{"compound": "Pd2BiSb", "space_group": "P-6m2", "method": "DFT (r2SCAN)", "absorptive part of the interband relative permittivity at 0.5 eV": 48, "absorptive part of the interband relative permittivity at 0.75 eV": 55, "absorptive part of the interband relative permittivity at 1 eV": 43, "absorptive part of the interband relative permittivity at 1.25 eV": 34, "absorptive part of the interband relative permittivity at 1.5 eV": 25, "absorptive part of the interband relative permittivity at 2 eV": 13}